formula & space group & method & result \\
\hline
Zr6RuTe2 & P-62m & DFT-PBEsol & stiffness matrix element C33 184.3 GPa; stiffness matrix element C44 72.27 GPa; ν$_{VRH}$ 0.293; polycrystalline longitudinal sound velocity 5.098 km s⁻¹; transverse wave speed c$_{T}$ in a polycrystalline solid 2.758 km s⁻¹; Debye temperature from elastic constants 332.3 K \\
Nb$_{4}$C$_{2}$SiGe & P$\bar{6}$m2 & DFT-PBEsol & stiffness matrix element C33 296.5 GPa; stiffness matrix element C44 181.8 GPa; ν$_{VRH}$ 0.287; polycrystalline longitudinal sound velocity 6.885 km s⁻¹; transverse wave speed c$_{T}$ in a polycrystalline solid 3.761 km s⁻¹; Debye temperature from elastic constants 520.0 K \\
Ag$_{3}$Sc$_{2}$ & I4/mmm & DFT-r2SCAN & stiffness matrix element C33 127.0 GPa; stiffness matrix element C44 44.97 GPa; ν$_{VRH}$ 0.348 \\
CoAl6Si2 & P-62m & DFT-HSE06 & stiffness matrix element C33 200.5 GPa; stiffness matrix element C44 68.61 GPa; ν$_{VRH}$ 0.212 \\